Calculated properties

MgAlF6 [Fm-3m]; r2SCAN; spin wave stiffness: 510 meV Å²; exchange stiffness: 1.9 pJ/m
orthorhombic Sc<sub>2</sub>S<sub>3</sub>(001)/rhombohedral Bi<sub>2</sub>Te<sub>3</sub>(0001) junction; r²SCAN+rVV10 with HSE06 band edges; valence offset (film less substrate): -0.44 eV; conduction offset (film less substrate): 1.41 eV
Ba<sub>2</sub>ZrSnO<sub>6</sub> [Fm-3m, cubic], electrons; HSE06 + spin-orbit coupling; Seebeck coefficient at 300 K (doping 1e+18 per cm³): -485 μV/K; Seebeck coefficient at 300 K (doping 1e+19 per cm³): -290 μV/K; Seebeck coefficient at 300 K (doping 1e+20 per cm³): -118 μV/K; Seebeck coefficient at 300 K (doping 1e+21 per cm³): -43 μV/K
Li4TaVO6 [C2]; r²SCAN + spin-orbit coupling; magnetic anisotropy constant: 0.017 MJ/m³; magnetic anisotropy energy: 0.011 meV per magnetic atom
La<sub>2</sub>Ti<sub>2</sub>SiO<sub>9</sub> [C2/m, monoclinic], Nb incorporated on the Ti sublattice, 4i site, fractional coordinates 0.42, 0, 0.55, growth regime where this defect forms most readily; r²SCAN with HSE06 band edges (remark: further charges may be stable); formation energy with Fermi level in mid gap: -1.70 eV
Ni<sub>2</sub>In/6H-SiC(000-1) Schottky contact; r2SCAN; interface energy: 0.87 J/m²
La<sub>2</sub>RhAgAu [P2<sub>1</sub>/m, monoclinic]; r2SCAN; quadrupole coupling size (Au): 284 MHz; highest NQR line (Au): 151 MHz
Ba<sub>5</sub>Pt<sub>2</sub>Au<sub>2</sub> [Cmce, orthorhombic], 197Au Mössbauer spectrum; r2SCAN; quadrupole splitting (Au): -0.81 mm/s; field gradient Vzz (Au): -7.52 ×10²¹ V/m²; field gradient's asymmetry (Au): 0.27
CoSb3 [Im-3]; GW (G0W0@r²SCAN); calculated band gap: 0.6 eV [experimental value: band gap = 0.23 eV (skutterudite)]
MgZrTi [Cmcm, orthorhombic]; r²SCAN + spin-orbit coupling; magnetic anisotropy constant: 0.018 MJ/m³; magnetic anisotropy energy: 0.0070 meV per magnetic atom
TmPtIn [P-62m]; r2SCAN; lowest plasmon: 12.08 eV; width of hyperbolic range: 0.00 eV
Sc<sub>2</sub>IrPd<sub>3</sub>Ge<sub>4</sub> [P-4m2, tetragonal]; r2SCAN; quadrupole coupling size (Ir): 117 MHz; highest NQR line (Ir): 58.6 MHz
YCo<sub>5</sub> [P6/mmm, hexagonal]; r2SCAN; energy above hull: 14 meV/atom; states at Fermi level: 0.82 per eV per atom; unenhanced Sommerfeld coefficient: 11.52 mJ/(mol K²)
IrVO<sub>5</sub> [C2/c, monoclinic], 193Ir Mössbauer spectrum; r2SCAN; quadrupole splitting (Ir): 2.75 mm/s; field gradient Vzz (Ir): 16.8 ×10²¹ V/m²; field gradient's asymmetry (Ir): 0.62
Nb<sub>2</sub>MoCo [P4/mmm, tetragonal]; r²SCAN + spin-orbit coupling; magnetic anisotropy constant: -0.0050 MJ/m³; magnetic anisotropy energy: -0.0020 meV per magnetic atom
Zr3IrPd2 [Cmmm]; r2SCAN; field gradient Vzz (Ir): 2.62 ×10²¹ V/m²; field gradient's asymmetry (Ir): 0.67; quadrupole coupling size (Ir): 51.8 MHz; highest NQR line (Ir): 27.8 MHz
single-layer BiOI in contact with Ag(111); r²SCAN+rVV10 with HSE06 band edges (remark: this method failed a lab check: a barrier's change between two contacts, against spectra); electron barrier: -0.665 eV
Sc5PtCu4 [P4/mmm]; r2SCAN; field gradient Vzz (Pt): -7.81 ×10²¹ V/m²; field gradient's asymmetry (Pt): 0.00
NiPdI<sub>4</sub> [C2/m, monoclinic]; r²SCAN+U+rVV10; hole mass (along b): 0.31 m_e; hole mass (along c): 9.5 m_e; hole mass (normal to the bc plane): 26 m_e
La<sub>2</sub>YFe<sub>9</sub> [R-3m, rhombohedral]; r²SCAN + spin-orbit coupling; orbital moments (spins along c, Y): -0.013 μB; orbital moments (spins along a, La): -0.016 μB; orbital moments (spins along a, Y): -0.006 μB
CuNi<sub>2</sub>IrO<sub>6</sub> [R3, rhombohedral]; r²SCAN+U; rms displacement at 298 K (O, c): 0.076 Å; rms displacement at 298 K (O, perpendicular to c): 0.071 Å
ZrTi<sub>2</sub>Fe [P4/mmm, tetragonal]; r2SCAN; Curie temperature: 627 K; mean field temperature: 862 K; Curie Weiss temperature: 862 K; magnon bandwidth: 467 meV
Sc<sub>2</sub>IrPd<sub>3</sub>Sn<sub>4</sub> [P-4m2, tetragonal]; r2SCAN; field gradient Vzz (Ir): -12.4 ×10²¹ V/m²; field gradient's asymmetry (Ir): 0.00
Ca<sub>5</sub>SbP<sub>2</sub> [I4/mcm, tetragonal]; r²SCAN+rVV10 shifted to the HSE06 gap; birefringence at 589 nm: 0.188; onset of direct absorption at 1 per μm: 1.19 eV
Y3IrGa3Sn2 [P-62m]; r2SCAN; field gradient Vzz (Ir): 4.80 ×10²¹ V/m²; field gradient's asymmetry (Ir): 0.00; quadrupole coupling size (Ir): 94.7 MHz; highest NQR line (Ir): 47.4 MHz
FeRh<sub>4</sub>Ga<sub>3</sub> [P4/mmm, tetragonal]; r²SCAN + spin-orbit coupling; magnetic anisotropy constant: -0.25 MJ/m³; magnetic anisotropy energy: -0.17 meV per magnetic atom
Rb<sub>2</sub>HgSnBr<sub>6</sub> [R-3, rhombohedral]; r²SCAN+rVV10; quadrupole coupling size (Hg): 21.1 MHz; highest NQR line (Hg): 10.5 MHz
γ-MnSe; r2SCAN; rms displacement at 298 K (Mn, c): 0.139 Å; rms displacement at 298 K (Mn, perpendicular to c): 0.133 Å; rms displacement at 298 K (Se, c): 0.128 Å; rms displacement at 298 K (Se, perpendicular to c): 0.125 Å
BaIn(AsO<sub>4</sub>)<sub>2</sub> [C2/m, monoclinic]; HSE06; calculated band gap: 0.2 eV
ZnCl6 [P-1]; r²SCAN+rVV10 shifted to the HSE06 gap; Abbe number: 19
Mg<sub>2</sub>SiO<sub>4</sub> [Cmc2<sub>1</sub>, orthorhombic], O-site vacancy, 4a site (0, 0.29, 0.64), most favorable growth conditions for the defect; r²SCAN with HSE06 band edges (remark: further charges may be stable); formation energy with Fermi level at valence band top (charge +2): -5.45 eV; formation energy with Fermi level at valence band top (charge +1): -1.66 eV; formation energy with Fermi level at valence band top (charge 0): 2.40 eV
Ba<sub>6</sub>SnNb<sub>4</sub>O<sub>18</sub> [R-3m, rhombohedral], Nb-on-Sn antisite defect, at the defect's most favorable μ limit; r²SCAN with HSE06 band edges (remark: further charges may be stable); formation energy with Fermi level at valence band top (charge +1): -3.23 eV; formation energy with Fermi level at valence band top (charge 0): 0.75 eV